First-principles data

DD-PBE0 on HSE06 geometries gives the vacancy–scandium complex (VAl–ScAl) in wurtzite aluminum nitride [P63mc, hexagonal] (charge -2, spin 1/2, about C1 symmetry, nucleus: Al with 4 N at 1.87 to 1.90 Å, 1.87 Å from the atom with the most spin, the higher in isotropic coupling's size of 2 such) an aluminum-27 nuclear quadrupole coupling eQV_zz/h of 3.87 MHz and a Voronoi atomic spin population ρ of 0.001 electrons. HISS predicts that an N vacancy close to the Si3N4/GaN interface for the two polar orientations of GaN (a-Si3N4/GaN(000-1) N-face, interface 2, 2.2 Å into the a-Si3N4, site bonded to 3 Si, EF = E_VBM(GaN), N2 molecule reference) (remark: one site in one model; not converged with the cell's size; not checked against measurements) has a formation energy (q = +1) of -1.56 eV. B3LYP-D4/C-PCM with 12 explicit outer waters gives the neutral complex [Y(SO4)(OH)(H2O)6] in water (dodecahedral, singlet, ligand bound by 1 sulfuryl O; ligand, in any protonation state: sulfate) a mean bond length from Y to the ligand's sulfuryl O of 2.296 Å, a mean Y–OH bond distance of 2.245 Å, a mean Y–O(aqua) distance of 2.458 Å, a number of hydrogen bonds donated to outer-sphere water molecules of 7 and a number of H-bonds accepted from outer-shell waters of 7. PBEsol on HSE06 geometries gives a substitutional iridium impurity at the zirconium site (IrZr) in m-zirconium dioxide (charge 0, spin 1/2, about C1 symmetry, nucleus: Zr with 7 O at 2.05 to 2.26 Å, 3.2 Å from the atom with the most spin) (remark: not checked against measurements) a ⁹¹Zr nuclear quadrupole coupling constant (NQCC) of -19.1 MHz.